At the DFT (r2SCAN) level, NbO [Pm-3m] shows a shear modulus of 158 GPa and a Young's modulus of 394 GPa.

At the DFT (r2SCAN) level, Tl4ScIn3S8 [Cc] shows a shear modulus of 9 GPa and a Young's modulus of 24 GPa.

According to DFT (r2SCAN), tetragonal Al1 Pb1 Pt6 [I4/mmm, tetragonal] has a shear modulus of 33 GPa and a Young's modulus of 88 GPa.

At the DFT (r2SCAN) level, trigonal Dy2 O2 S1 [P$\bar{3}$m1, trigonal] shows a shear modulus of 73 GPa and a Young's modulus of 184 GPa.

According to DFT (r2SCAN), cubic Ga1 Mg1 Ni2 [Fm$\bar{3}$m, cubic] has a shear modulus of 46 GPa and a Young's modulus of 124 GPa.

According to r²SCAN+U, triclinic Ba5 Mo4 O20 V1 [P$\bar{1}$, triclinic] has a shear modulus of 25 GPa and a Young's modulus of 65 GPa.

According to DFT (r2SCAN), SmEr3S6 [P21/m] has a shear modulus of 38 GPa and a Young's modulus of 99 GPa.

At the DFT (r2SCAN) level, orthorhombic N3 Nb2 [Pnma, orthorhombic] shows a shear modulus of 137 GPa and a Young's modulus of 356 GPa.

According to r²SCAN+rVV10, monoclinic VO$_{2}$F·H$_{2}$O [Pc, monoclinic] has a shear modulus of 31 GPa and a Young's modulus of 74 GPa.

According to DFT (r2SCAN), tetragonal Ba3 O5 V1 [P4/mmm, tetragonal] has a shear modulus of 49 GPa and a Young's modulus of 127 GPa.

According to DFT (r2SCAN), monoclinic Ag1 In3 Mn3 Pd1 Rh4 [P2$_{1}$, monoclinic] has a shear modulus of 61 GPa and a Young's modulus of 161 GPa.

According to DFT (r2SCAN), Cu2AsO4 [I41/amd] has a shear modulus of 28 GPa and a Young's modulus of 76 GPa.

At the DFT (PBEsol) level, Nb2RuIrAu2 [P2/m] shows a shear modulus of 59 GPa and a Young's modulus of 162 GPa.

At the r²SCAN+rVV10 level, Sc3ZrN4 [Cmmm] shows a shear modulus of 178 GPa and a Young's modulus of 425 GPa.

At the r²SCAN+rVV10 level, MgIn2Sb2Te [Cmc21] shows a shear modulus of 17 GPa and a Young's modulus of 46 GPa.

At the DFT (r2SCAN) level, monoclinic C4 Hf1 Nb2 Sc1 [P2/m, monoclinic] shows a shear modulus of 199 GPa and a Young's modulus of 476 GPa.

At the DFT (r2SCAN) level, rhombohedral Ir4 Sb5 Te3 [R3, rhombohedral] shows a shear modulus of 65 GPa and a Young's modulus of 168 GPa.

According to r²SCAN+D4, monoclinic Bi1 Rh2 Sb1 [P2$_{1}$/m, monoclinic] has a shear modulus of 52 GPa and a Young's modulus of 138 GPa.

At the r²SCAN+rVV10 level, rhombohedral In1 Se1 [R$\bar{3}$m, rhombohedral] shows a shear modulus of 15 GPa and a Young's modulus of 38 GPa.

According to DFT (r2SCAN), orthorhombic O4 Tl3 V1 [Imm2, orthorhombic] has a shear modulus of 11 GPa and a Young's modulus of 30 GPa.

At the r²SCAN+rVV10 level, Zr2C [R-3m] shows a shear modulus of 67 GPa and a Young's modulus of 170 GPa.

At the DFT (r2SCAN) level, rhombohedral Ca1 Nd2 Pt2 [R$\bar{3}$, rhombohedral] shows a shear modulus of 21 GPa and a Young's modulus of 57 GPa.

According to r²SCAN+U, Mn2ScTaO6 [P1] has a shear modulus of 53 GPa and a Young's modulus of 142 GPa.

At the DFT (r2SCAN) level, monoclinic Al2 O7 Si2 [P2$_{1}$/c, monoclinic] shows a shear modulus of 122 GPa and a Young's modulus of 299 GPa.